First-principles data

compound, space group, case, theory, remark, result
Al2K2S3Se, "P1, No. 1", -, HSE06 hybrid DFT, -, density 2.242 g/cm³; mean distance to the nearest neighbour 2.510 Å; lattice constant a 5.887 Å; lattice constant b 6.815 Å; lattice constant c 6.834 Å; mean distance from S to its 2 nearest neighbours 2.253 Å
(001) Ge2LaPt surface, "Cmcm, No. 63", 4.4 Å thick film, HISS, -, calculated band gap 0.00 eV
CaScSe2, "P4/mmm, No. 123", -, r²SCAN+rVV10, doubtful: it includes the strain energy of another functional's geometry, formation energy -2.00 eV/atom
Mn2Pd4SbSn, "R-3m, No. 166", "Cd_Sb defect, 1 in every 4 substituted", PET-OMat-S (machine-learned potential), -, substitution energy 0.07 eV
Al2MnO8W, "Cmmm, No. 65", -, r2SCAN meta-GGA, -, lattice constant a 6.215 Å; lattice constant b 6.473 Å; lattice constant c 5.728 Å; density 6.064 g/cm³; mean distance to the nearest neighbour 1.884 Å; shortest distance between two atoms 1.854 Å
(100) InScSr surface, "P4/nmm, No. 129", 7.4 Å thick film, DFT-LDA, -, work function 2.76 eV
As3In6P2Sb, "C2, No. 5", "In_As (q = 0) defect (site 3 of 3), 36-atom supercell, elemental reference states", GGA-PBEsol, -, formation energy 1.82 eV
Ir3RhCo4, R3m, "(11-20) surface, 6.6 Å film", r2SCAN meta-GGA, -, density of states within about 0.2 eV of the Fermi level 1.023 states/eV per atom; spin polarisation near the Fermi level -28.58 %; largest spin moment on one atom 2.127 μB
Rb3WO3F3, R3, "H substituting for O, 1 in 9", GGA-PBEsol, -, net spin moment of the cell 1 μB
Co3RhSc2Sn2, "Fmmm, No. 69", -, MACE-MPA-0 (machine-learned potential), -, formation energy -0.42 eV/atom
VW3, "Fm-3m, No. 225", -, GGA-PBEsol, -, density of states within about 0.4 eV of the Fermi level 0.451 states/eV per atom
(11-20) Au2CuNi3Sn6 surface, "P-31m, No. 162", 7.0 Å thick film, GGA-PBEsol, -, density of states within about 0.2 eV of the Fermi level 0.561 states/eV per atom
Au4GeMg2S6Se2Si, "Cm, No. 8", -, r2SCAN meta-GGA, -, hole mass (harmonic mean over directions) 0.505 m_e; energy of mixing from Au2MgSiS3Se and Au2MgGeS3Se in the Cm structure 0.595 meV/atom
BiIMnSe2, "C2/m, No. 12", "Hf_Bi defect, 1 in every 6 substituted", r²SCAN+rVV10, not the ground state, net spin moment of the cell 29 μB; largest spin moment on one atom 4.600 μB
FeB-type CuY, -, "Cu_i (q = 0) defect, periodic cell with 32 atoms", r2SCAN meta-GGA, -, density of states within about 0.4 eV of the Fermi level 0.698 states/eV per atom
BaAu2GaAl, I-4m2, "(100) surface, 4.5 Å film", HSE06 hybrid DFT, -, density of states within about 0.2 eV of the Fermi level 0.859 states/eV per atom